Simulation summary

the aqueous cleavage of the Ge-Ge bond of Ge(OH)-Ge at a corner of a ten-atom cage cut from germanium and capped with H, as on a (111) face (a cluster model of germanium) by HF2⁻, 3 further explicit waters, etchant at 1 mol/L, associative path by LC-ωPBE-D3(BJ)/SMD//B3LYP-D4 (remark: this method missed its lab check; no saddle was found, so a constrained structure stands in for it) -> free-energy change at 25 °C on going from the separated reactants to the second transition state (in which Ge–Ge breaks and H is transferred) 143.8 kJ mol⁻¹
wet-etch step in which aqueous F⁻ breaks the Si-N bond of the SiCN cluster model SiF3-NHCH3, 3 further explicit waters, etchant at 1 mol/L, associative path by ωB97M-V/SMD//B3LYP-D4 (remark: this method missed its lab check; in ωB97M-V/SMD it lies below a neighboring minimum, so is no barrier from that side) -> Gibbs free energy of TS2 (Si–O bond formation) relative to the separated reactants at 25 °C 10.4 kJ mol⁻¹, free energy of the third transition state (3 hydrogen transfers) relative to the isolated reactants at 25 °C 9.9 kJ mol⁻¹